crystal & space group & theory & result \\
\hline
monoclinic Y$_{3}$Au$_{4}$Al$_{7}$ & C2/m & r2SCAN meta-GGA & free-carrier plasma frequency 3.63 eV; √⟨v_F²⟩ 6.02 ×10⁵ m/s; product of electrical resistivity ρ and carrier mean free path λ 23.6 ×10⁻¹⁶ Ω m²; smallest principal plasma frequency 2.59 eV; largest intraband plasma frequency 4.59 eV; product of resistivity and electron mean free path along the most favourable axis 14.9 ×10⁻¹⁶ Ω m² \\
orthorhombic In$_{3}$AsS$_{2}$ & Immm & r2SCAN meta-GGA & free-carrier plasma frequency 5.19 eV; √⟨v_F²⟩ 9.49 ×10⁵ m/s; product of electrical resistivity ρ and carrier mean free path λ 18.0 ×10⁻¹⁶ Ω m²; smallest principal plasma frequency 4.34 eV; largest intraband plasma frequency 6.37 eV; product of resistivity and electron mean free path along the most favourable axis 12.3 ×10⁻¹⁶ Ω m² \\
Sc2CoNi3 & P63/mmc & r2SCAN meta-GGA & free-carrier plasma frequency 2.33 eV; √⟨v_F²⟩ 2.21 ×10⁵ m/s; product of electrical resistivity ρ and carrier mean free path λ 21.3 ×10⁻¹⁶ Ω m²; smallest principal plasma frequency 2.00 eV; largest intraband plasma frequency 2.48 eV; product of resistivity and electron mean free path along the most favourable axis 19.4 ×10⁻¹⁶ Ω m² \\
tetragonal CaPd$_{2}$Ge$_{2}$ & I4/mmm & r2SCAN meta-GGA & free-carrier plasma frequency 5.47 eV; √⟨v_F²⟩ 6.58 ×10⁵ m/s; product of electrical resistivity ρ and carrier mean free path λ 11.2 ×10⁻¹⁶ Ω m²; smallest principal plasma frequency 5.28 eV; largest intraband plasma frequency 5.84 eV; product of resistivity and electron mean free path along the most favourable axis 11.0 ×10⁻¹⁶ Ω m² \\
ScFe4B2 & Cmmm & r2SCAN meta-GGA & free-carrier plasma frequency 4.45 eV; √⟨v_F²⟩ 4.01 ×10⁵ m/s; product of electrical resistivity ρ and carrier mean free path λ 10.9 ×10⁻¹⁶ Ω m²; smallest principal plasma frequency 3.86 eV; largest intraband plasma frequency 4.86 eV; product of resistivity and electron mean free path along the most favourable axis 9.32 ×10⁻¹⁶ Ω m² \\
cubic Ti$_{2}$MnPt & Fm$\bar{3}$m & r2SCAN meta-GGA & free-carrier plasma frequency 5.03 eV; √⟨v_F²⟩ 3.81 ×10⁵ m/s; product of electrical resistivity ρ and carrier mean free path λ 8.57 ×10⁻¹⁶ Ω m²; degree of transport spin polarisation 42 % \\
tetragonal Zr$_{2}$Cu$_{2}$Zn & P4/mbm & r2SCAN meta-GGA & free-carrier plasma frequency 2.96 eV; √⟨v_F²⟩ 2.65 ×10⁵ m/s; product of electrical resistivity ρ and carrier mean free path λ 15.9 ×10⁻¹⁶ Ω m²; smallest principal plasma frequency 2.07 eV; largest intraband plasma frequency 4.20 eV; product of resistivity and electron mean free path along the most favourable axis 8.08 ×10⁻¹⁶ Ω m² \\
hexagonal La$_{3}$SnN & P6$_{3}$/mmc & r2SCAN+rVV10 & free-carrier plasma frequency 2.40 eV; √⟨v_F²⟩ 3.02 ×10⁵ m/s; product of electrical resistivity ρ and carrier mean free path λ 29.0 ×10⁻¹⁶ Ω m²; smallest principal plasma frequency 2.32 eV; largest intraband plasma frequency 2.54 eV; product of resistivity and electron mean free path along the most favourable axis 24.1 ×10⁻¹⁶ Ω m² \\